the YSi/Si(111) metal-semiconductor junction was studied in r²SCAN, where its interface energy equals 0.845 J/m².
Within r²SCAN, Os on InAs(110) is found to have an interface energy of 1.76 J/m².
Within r²SCAN, the HfN/Si(110) metal-semiconductor junction is found to have an interface energy of 1.31 J/m².
Within r²SCAN, the C49-TiSi2/ZnS(110) metal-semiconductor junction is found to have an interface energy of 0.738 J/m².
Within r²SCAN, the Pb/CdS(0001) metal-semiconductor junction is found to have an interface energy of 0.216 J/m².
Within r²SCAN, the CaSi/ZnS(110) metal-semiconductor junction is found to have an interface energy of -1.01 J/m².
Within r²SCAN, the V/SiGe(001) metal-semiconductor junction is found to have an interface energy of 0.203 J/m².
Pb on CdSe(0001) was studied in r²SCAN, where its interface energy equals 0.121 J/m².
the Ti5Ge3/InGaAs2(001) metal-semiconductor junction was studied in r²SCAN, where its interface energy equals 0.230 J/m².
Within r²SCAN, the Ru/Cd2SeTe(110) metal-semiconductor junction is found to have an interface energy of 1.69 J/m².
the Tl/Si(111) metal-semiconductor junction was studied in r²SCAN, where its interface energy equals 0.767 J/m².
the Ti2AlN/ZnS(001) metal-semiconductor junction was studied in r²SCAN, where its interface energy equals -1.02 J/m².
the Bi/Ge(111) metal-semiconductor junction was studied in r²SCAN, where its interface energy equals 0.362 J/m².
the Ti5Ge3/CdSe(0001) metal-semiconductor junction was studied in r²SCAN, where its interface energy equals -0.146 J/m².
Within r²SCAN, the NiGa/AlP(110) metal-semiconductor junction is found to have an interface energy of 0.999 J/m².
Within r²SCAN, the V/ZnSe(001) metal-semiconductor junction is found to have an interface energy of 0.515 J/m².
Within r²SCAN, the Pb/InAs(001) metal-semiconductor junction is found to have an interface energy of 0.465 J/m².
the Nb3Ge/Si(111) metal-semiconductor junction was studied in r²SCAN, where its interface energy equals 0.103 J/m².
Sr5Si3 on SiGe(001) was studied in r²SCAN, where its interface energy equals -0.186 J/m².
Within r²SCAN, the Sb/CdS(0001) metal-semiconductor junction is found to have an interface energy of 0.531 J/m².
Within r²SCAN, the Eu/Cd2SeTe(001) metal-semiconductor junction is found to have an interface energy of -5.31 J/m².
Within r²SCAN, the Ga/GaP(001) metal-semiconductor junction is found to have an interface energy of 0.767 J/m².
the C49-TiSi2/CdSe(000-1) metal-semiconductor junction was studied in r²SCAN, where its interface energy equals 0.0812 J/m².
the Gd/Si(001) metal-semiconductor junction was studied in r²SCAN, where its interface energy equals -2.05 J/m².
Within r²SCAN, the Mo2C/ZnS(001) metal-semiconductor junction is found to have an interface energy of 1.41 J/m².
WC on InGaAs2(001) was studied in r²SCAN, where its interface energy equals 2.66 J/m².
Within r²SCAN, the Be/ZnTe(001) metal-semiconductor junction is found to have an interface energy of 1.54 J/m².
Within r²SCAN, the Sb/CdSe(000-1) metal-semiconductor junction is found to have an interface energy of 0.331 J/m².
Within r²SCAN, V3Si on CdSe(0001) is found to have an interface energy of 0.696 J/m².
the Ca5Si3/Si(001) metal-semiconductor junction was studied in r²SCAN, where its interface energy equals 0.267 J/m².
NiAs on InGaAs2(110) was studied in r²SCAN, where its interface energy equals 0.817 J/m².
Within r²SCAN, Ni/Pb is found to have an interface energy of 0.625 J/m² and a work of separation of 1.81 J/m².